Calculated properties

At the HLE16 level, tetragonal perovskite potassium niobate (-1% uniaxial strain along [001]) shows an average ε∞ of 5.641, a static refractive index n(0) averaged over directions of 2.375 and an extraordinary minus ordinary refractive index of -0.322. In the lab, unstrained KNbO3 (Amm2) shows an electronic permittivity of 4.69 and a refractive index of 2.23. In the lab, unstrained KNbO3 (orthorhombic, Amm2) shows a size of the birefringence of 0.1789 (single crystal, at 532 nm). At the PBEsol level, Bi2 Cs1 K1 O5 in #1 shows an average ε∞ of 4.597 and a static refractive index n(0) averaged over directions of 2.144. According to r2SCAN, AgZnVS2O2 in C2 has an average ε∞ of 5.486 and a static refractive index n(0) averaged over directions of 2.342. At the r2SCAN level, Cl1 In1 S2 Sr1 in #12 shows an average ε∞ of 4.257 and a static refractive index n(0) averaged over directions of 2.063.